Calculated properties

Bi2IBr in C2/m by PBE+D3(BJ) (remark: doubtful: the cell and its end members may not have kept one structure) => alloy formation enthalpy from the C2/m parent compounds BiI and BiBr 2.747 meV atom⁻¹
Bi4I3Br in Cm by PBE+D3+SOC (remark: doubtful: it includes the strain energy of another functional's geometry) => alloy formation enthalpy from the C2/m parent compounds BiI and BiBr 4.880 meV atom⁻¹